Calculated properties

At the PBEsol on HSE06 geometries level, the $\mathrm{Zn_{Si}}$-$\mathrm{F_{i}}$ complex in diamond cubic silicon (charge +1, spin 1, about Cs symmetry, nucleus: Si with 4 Si at 2.34 to 2.36 Å, 5.76 Å from the atom with the most spin) (remark: the ground state is unsure; not fully relaxed; sensitive to the k-mesh; the isotropic part lacks core polarization) shows an isotropic ²⁹Si hyperfine coupling a of -2.82 MHz and an axial ²⁹Si hyperfine coupling b (A∥ = a + 2b) of -0.68 MHz.